Calculated properties

Within PBEsol on rescaled r2SCAN geometries, one oxygen atom introduced into the amorphous TaC structure (mean over cells, without zero-point energy) (remark: not checked against measurements; the glass itself settled at a site, which makes this unsure; a most stable site has a host atom moved to another place, and a lower one may have been missed; for H in metallic glasses such barriers are mostly above the measured ones; a learned potential made the glass) is found to have a diffusivity activation energy (E$_{a}$) of 3.36 eV.
one fluorine atom introduced into the amorphous Ti$_{42}$Si$_{8}$N$_{50}$ structure (mean over cells, without zero-point energy) was studied in r²SCAN (remark: not checked against measurements; a most stable site has a host atom moved to another place, and a lower one may have been missed; for H in metallic glasses such barriers are mostly above the measured ones; a learned potential made the glass), where its diffusivity activation energy (E$_{a}$) equals 2.73 eV.
Within r²SCAN, an extra C atom in amorphous W2N (mean over cells, without zero-point energy) (remark: not checked against measurements; the glass itself settled at a site, which makes this unsure; for H in metallic glasses such barriers are mostly above the measured ones; a learned potential made the glass) is found to have a diffusivity activation energy (E$_{a}$) of 2.81 eV.